Computed values

AlBNP (space group No. 187) by vdW-DF-C09 -> lowest q = 0 optical phonon frequency ν_opt (minus sign if imaginary) 54.04 cm⁻¹
MgGaCH (space group No. 123) by SevenNet-l3i5 (machine-learned potential) -> lowest q = 0 optical phonon frequency ν_opt (minus sign if imaginary) -624.4 cm⁻¹
MnCoPd3Pt3 (space group No. 25) by SevenNet-l3i5 (machine-learned potential) -> lowest q = 0 optical phonon frequency ν_opt (minus sign if imaginary) 78.07 cm⁻¹
CuAu-I ordered In0.5Ga0.5As (space group No. 115), +1.6% (001) biaxial strain, out-of-plane dimension fixed by r2SCAN -> lowest q = 0 optical phonon frequency ν_opt (minus sign if imaginary) 69.15 cm⁻¹
rock-salt vanadium(IV) carbide, +2% isotropic strain within the (001) plane by r2SCAN -> lowest q = 0 optical phonon frequency ν_opt (minus sign if imaginary) 467.7 cm⁻¹
Sc2InN3 (space group No. 164), pressurized to 3 GPa by SevenNet-l3i5 (machine-learned potential) -> lowest q = 0 optical phonon frequency ν_opt (minus sign if imaginary) 119.1 cm⁻¹
Nb2W5 (space group C2/m) by MACE-MPA-0 (machine-learned potential) -> lowest q = 0 optical phonon frequency ν_opt (minus sign if imaginary) 136.6 cm⁻¹
RbLaCuO3 (space group No. 44) by PW91 -> lowest q = 0 optical phonon frequency ν_opt (minus sign if imaginary) -105.5 cm⁻¹